Simulation summary

Zr2NbB4 in Immm, No. 71 was studied in MS-B86bl, where its density of states within about 0.2 eV of the Fermi energy equals 0.373 states/eV per atom.
C4H20Cl6Ir2O6 in P-1, No. 2 (under biaxial strain of -1.6% in the (001) plane) was studied in rVV10 (remark: doubtful), where its orientationally averaged effective hole mass (harmonic average) equals 9.269 m₀.
Within MACE-MPA-0 (machine-learned potential), BaPdP in P63/mmc, No. 194 is found to have an elastic constant C44 of 24.78 GPa, a VRH Poisson's ratio of 0.320, a v_L (polycrystal) of 4.083 km/s, a polycrystalline shear wave velocity of 2.102 km/s and a Debye temperature from elastic constants of 241.2 K.
Sn4PbTe5 in I4/mmm, No. 139 was studied in r2SCAN, where its crystal density equals 6.675 g/cm³, its avg. NN distance r_NN equals 3.173 Å, its unit-cell parameter a equals 4.530 Å, its c equals 32.01 Å and its mean Pb-site bond distance (CN = 6) equals 3.221 Å.
Within PBEsol, HfTa3CN2 in Imm2, No. 44 is found to have an E_form of -1.1 eV per atom.
Within PET-OMat-S (machine-learned potential), Fe3NiS6 in R-3 is found to have an E_form of -0.3 eV per atom.
Na3ScCl6 in R3 was studied in HSE06, where its cell volume per atom equals 25 A^3/atom.
Within LDA, TaSn3SSe7 in P3m1, No. 156 (under biaxial strain of -1% in the (0001) plane) is found to have a calculated energy band gap of 0.0 eV.
Within PET-OMAD-S (machine-learned potential), ordered Sn0.5Ge0.25Si0.25 in P-6m2, No. 187 is found to have a bulk modulus K of 53 GPa.
PbMnO2 in R-3m, No. 166 was studied in PBE+U, where its magnetization M equals 0.0 μB/atom.
BaV3O8 in C2/m (on the lattice of CaV3O8) was studied in HSE06, where its largest local magnetic moment (spin contribution) equals 0.933 Bohr magnetons.
Cd3MnS3Se in Amm2, No. 38 (under biaxial strain of -1% in the (001) plane) was studied in PBEsol, where its magnetization M equals 0.6 μB/atom.